Q: What does r2SCAN meta-GGA give for an Ag_Hg center in B2 LiHg (1 in 16)?
A: The unit-cell parameter a is 3.281 Å, the average distance from the dopant site to its 8 nearest neighbors is 2.826 Å and the change in cell volume per atom is -1.115 %.

Q: What does DFT-LDA give for a V_Cd^{0} center in CdTe (32-atom cell) (remark: doubtful: the moment doesn't fit the electron count, so bands are partly filled on this k-mesh)?
A: The total magnetization of the cell is 0.508 μB and the largest atomic spin magnetic moment is 0.028 μB.

Q: What does DFT (PBEsol) give for CsKAgBiBr6 in F-43m?
A: The unit-cell parameter a is 11.15 Å, the ρ is 4.634 g/cm³, the mean NN distance is 2.992 Å and the average bond length from Br to its 2 closest atoms is 2.789 Å.

Task: estimate the rev-vdW-DF2 result for the Sc3In2N5(010) surface in Immm (9.1 Å film).
Answer: IP 4.3 eV

Q: What does DFT (PBE) give for the PdNiBi2(11-20) surface in P-3m1 (4.3 Å film)?
A: The mean NN distance is 2.616 Å, the geometric slab thickness excluding atomic radii is 2.648 Å and the minimum atomic pair distance r_min is 2.576 Å.

Task: estimate the DFT (PBE) result for Al4PAs2Sb in P-42m.
Answer: B_0 65 GPa

Task: estimate the DFT (PBE) result for TiHfCN in R3m.
Answer: atomic volume 11 Å³ per atom

Q: What does PBE+D3(BJ) give for the GaAl3O6(11-20) surface in R-3 (9.7 Å film)?
A: The EA is 4.3 eV.

Task: estimate the r2SCAN meta-GGA result for a V_As^{0} center in Ga4PAsSb2 in P1 (32-atom cell).
Answer: mean outward displacement of first-shell atoms from the defect site -0.659 Å and largest host-atom relaxation distance 2.494 Å

Task: estimate the SCAN result for W2TiMoSi8 in P-1.
Answer: density of states within about 0.4 eV of the Fermi energy 0.273 states/eV per atom

Q: What does HSE06@PBE give for a (110) film of SiS2 (about 10 Å thick, with O for the outermost S)?
A: The calculated E_gap is 4.4 eV.

Q: What does DFT (PBEsol) give for Sb substituting for Si in thortveitite (Sc2Si2O7) in C2/m (1 in 6)?
A: The total magnetization of the cell is 1 μB and the largest atomic spin magnetic moment is 0.171 μB.